DFT results

* TaAg3Al2 (P6_3/mmc), on the lattice of TaCu3Al2: r2SCAN+rVV10+SOC N(E) within ~0.4 eV of E_F 0.381 states/eV per atom
* TiRhP (Pnma), on the lattice of ZrRhP: HSEsol N(E) within ~0.4 eV of E_F 0.232 states/eV per atom
* In7P4As3 (R3m), R3m order with 43% unlike pairs: revPBE0 computed energy gap 1.53 eV
* SrCu2GeS4 (P3_221): MS2 (remark: doubtful: it includes the strain energy of another functional's geometry) formation energy per atom -0.83 eV atom⁻¹
* Rb2PbS2 (Ibam): LAK computed lowest direct band-gap energy E_dir 1.944 eV
* PtCu (C2/m): vdW-DF3-opt1 (remark: doubtful: it includes the strain energy of another functional's geometry) structural energy difference relative to the Pmmn form -27.69 meV per atom
* C4H3Cl2NS (P2_1/c): MS2 computed lowest direct band-gap energy E_dir 3.479 eV
* Al6PAs5 (R3): HSE06 hybrid DFT computed lowest direct band-gap energy E_dir 2.649 eV, VRH shear modulus G 44.52 GPa, aggregate Young's modulus Y (VRH) 112.4 GPa, single-crystal elastic constant C11 143.7 GPa, single-crystal elastic constant C12 52.94 GPa, single-crystal elastic constant C13 37.67 GPa
* Hf4CoGa3 (Pmm2): r2SCAN meta-GGA N(E) within ~0.2 eV of E_F 0.577 states/eV per atom
* nitrogen (N) (C2/m), at 0.5 GPa: HLE16 (remark: doubtful) m_h* (harmonic average over directions) 6.858 m_e
* CrPt5P (P4/mmm): DFT (PBEsol) (remark: doubtful) spin-orbit-induced magnetic anisotropy energy (positive for an easy axis) -0.261 meV per atom, magnetocrystalline anisotropy energy density (positive for an easy axis) -2.833 MJ/m³
* orthorhombic perovskite bismuth indate (Pna2_1), +1.6% uniaxial strain along [010], other dimensions held: r2SCAN meta-GGA (remark: doubtful) m_h* (harmonic average over directions) 3.057 m_e
* Ti2RuNiBi2 (I-42d): HLE17 computed lowest direct band-gap energy E_dir 0.435 eV
* ZrSiTe, sheet, +3% uniaxial strain along a shortest lattice vector: CHGNet 0.3.0 (machine-learned potential) (remark: without LO-TO splitting) highest-frequency Γ mode without LO–TO splitting 288 cm^-1
* Pb2Mg6Se4Te3S (Fmm2), -2% biaxial strain in the (001) plane: PBEsol+D3(BJ) effective mass of electrons 0.38 m_e
* Sn2CdBi2 (I4/mmm): r2SCAN+SOC N(E) within ~0.2 eV of E_F 0.538 states/eV per atom